Within WC, Y2Pt2In (space group P4/mbm) (remark: doubtful: it includes the strain energy of another functional's geometry) is found to have a heat of formation of -1.10 eV atom⁻¹.
A two-dimensional crystal of PtOF2 (space group Pca2_1, orthorhombic) (1 layer) was studied in r2SCAN, where its electron effective mass equals 1.76 m_e.
Within PBEsol+DMFT, Sc2FeAl4Ge2 (space group I4/mmm, tetragonal) is found to have a largest lasting magnetic moment of any d shell in the paramagnetic regime of 0.193 Bohr magnetons, a largest equal-time local magnetic moment of any d shell of 1.600 Bohr magnetons and a quasi-particle mass in units of the bare band mass of 1.103.
Within r2SCAN, Ti2RuRh (space group Fm-3m, cubic) is found to have a density of states N(E) averaged over approximately EF ± 0.2 eV of 0.885 states/eV per atom and a mean Fermi velocity ⟨vF⟩ of 3.341 10⁵ m/s.
In experiments on bulk Cu0.75Ni0.25 (alloy, Fm-3m), the band gap is 0 eV (metallic, no gap). a NiCu3(11-20) slab (space group P-6m2, hexagonal) (6.2 Å film) was studied in PBEsol, where its calculated VBM–CBM gap equals 0.00 eV.
IrFe8 (space group I4/mmm, tetragonal) was studied in optPBE-vdW (remark: doubtful), where its magnetic moment equals 0.01 μB per atom.
Titanium-site scandium (site 2 of 2) in Sr2Ti3O8 (space group C2/m, monoclinic) (1 in 6) was studied in r2SCAN+D3(BJ)-ATM, where its calculated largest Eg near the Fermi energy equals 3.122 eV and its calculated E_LUMO − E_HOMO equals 0.000 eV.
Within HSE06, vanadium-site molybdenum in high-pressure δ-vanadium(V) oxide (1 in 12) (remark: doubtful: it includes the strain energy of another functional's geometry) is found to have an energy of substitution of 1.08 eV.
a Ba2SrReO6(010) slab (space group C2/m, monoclinic) (6.0 Å film) was studied in HSE03, where its work function φ equals 2.01 eV.
Within HSE06, a Sc2SbBi(010) slab (space group Pbcm, orthorhombic) (7.2 Å film) is found to have a calculated VBM–CBM gap of 0.00 eV.
Within SOGGA, the (11-20) surface of La2LuScO6 (space group P3m1) (3.7 Å film) (remark: doubtful: it includes the strain energy of another functional's geometry) is found to have a surface formation energy of 0.72 J/m2.
Within r2SCAN+D3(BJ), Si substituting for O (next to 1 Ge) in Bi2Ge3O9 (space group P63/m) (1 in 18) is found to have a calculated largest Eg near the Fermi energy of 1.694 eV and a calculated E_LUMO − E_HOMO of 1.694 eV.
Within r2SCAN, indium-site lead (9-fold site) in AgIn5 (space group I4/mcm, tetragonal) (1 in 20) is found to have a density of states N(E) averaged over approximately EF ± 0.4 eV of 0.409 states/eV per atom.
Within r2SCAN, Ta2MoN3 (space group Pmc2_1, orthorhombic) is found to have a density of states N(E) averaged over approximately EF ± 0.4 eV of 0.408 states/eV per atom.
Within HSE06, zinc-site antimony (site 4 of 5) in CdZn5Te6 (space group P3m1, trigonal) (1 in 15) is found to have a calculated largest Eg near the Fermi energy of 1.002 eV, a calculated E_LUMO − E_HOMO of 0.103 eV, a total spin moment per cell of 1 Bohr magnetons and a largest on-site spin moment of 0.417 Bohr magnetons.
Within r2SCAN, a (010) thin film of InSn5 (about 14 Å thick ({110} on the underlying tetragonal axes)) is found to have a work function φ of 4.09 eV.
K2MgSnTe4 (space group I-42m, tetragonal) was studied in HSE06, where its a-axis length equals 8.750 Å, its length of lattice vector c equals 7.317 Å, its volumetric mass density equals 4.337 g cm⁻³, its ⟨dNN⟩ equals 2.998 Å and its smallest interatomic separation equals 2.764 Å.
Within SevenNet-0 (machine-learned potential), oxygen-site nitrogen in K2SO3 (potassium sulphite) (space group P-3m1, trigonal) (1 in 18) is found to have an energy of substitution of 3.74 eV.
The (100) surface of FeAsO4 (space group Pmn21) (8.7 Å film) was studied in PBEsol (remark: not the ground state; doubtful: the gap is so narrow that the bands may be crossed or inverted), where its calculated VBM–CBM gap equals 0.06 eV.
Pt2In3 (space group P-3m1, trigonal) was studied in PBEsol, where its mean atomic volume equals 19.8 A^3/atom.
La3Y3P2As4 (space group C2, monoclinic) was studied in r2SCAN, where its La–neighbour distance averaged over the 6 closest atoms equals 3.023 Å and its Y–neighbour distance averaged over the 6 closest atoms equals 2.949 Å.
Within r2SCAN, the (110) surface of FeCoPt4Ni4 (space group P4mm) (5.6 Å film) is found to have a surface formation energy of 2.26 J/m2.
Within r2SCAN+rVV10, a neutral hydrogen vacancy defect (site 1 of 2) in GeSH2 (space group Cm, monoclinic) (36-atom cell) is found to have an average outward relaxation of the first-neighbor shell around the defect of 0.180 Å and a maximum host-atom displacement of 1.708 Å.
Within r2SCAN, LuB12 (lutetium dodecaboride) (space group Fm-3m, cubic) is found to have a mean atomic volume of 7.9 A^3/atom.
Sr3CaFePtO8 (space group Amm2, orthorhombic) was studied in r2SCAN (remark: doubtful: the cell and its end members may not have kept one structure), where its mixing energy relative to Sr4FePtO8 and Ca4FePtO8 in the Cmmm structure equals 8.868 meV/atom.
A neutral N vacancy (site 6 of 7) in Ga3Al5N7As (space group Cm) (32-atom cell) was studied in r2SCAN, where its density of states N(E) averaged over approximately EF ± 0.4 eV equals 0.085 states/eV per atom.
a MnPt2Cu6(001) slab (space group C2/m, monoclinic) (11.1 Å film) was studied in PBEsol (remark: not the ground state), where its density of states N(E) averaged over approximately EF ± 0.2 eV equals 0.401 states/eV per atom, its spin polarization ratio near the Fermi energy equals 1.84 % and its largest on-site spin moment equals 3.555 Bohr magnetons.
Within PET-OMat-S (machine-learned potential), the (110) surface of TiTaNiAu (space group P4mm) (4.5 Å film) is found to have a surface formation energy of 1.87 J/m2.
Hafnium-site chromium in CdI2-type hafnium disulphide (1 in 9) was studied in LDA (remark: doubtful: the moment doesn't fit the electron count, so bands are partly filled on this k-mesh), where its total spin moment per cell equals 2.47 Bohr magnetons and its largest on-site spin moment equals 2.356 Bohr magnetons.
Carbon-site boron (next to 1 Si and 3 Ti) in Ti2SiMoC4 (space group P3m1, trigonal) (1 in 16) was studied in SevenNet-l3i5 (machine-learned potential), where its energy of substitution equals 1.63 eV.
A (100) thin film of Ti2In5 (about 10 Å thick) was studied in PBEsol (remark: doubtful: the cells may be in different spin or electronic states, so their differences needn't come from the stated change), where its work function φ equals 3.87 eV.
an Ir2CuZn(110) slab (space group P4mm, tetragonal) (3.8 Å film) was studied in PBEsol, where its density of states N(E) averaged over approximately EF ± 0.2 eV equals 1.325 states/eV per atom.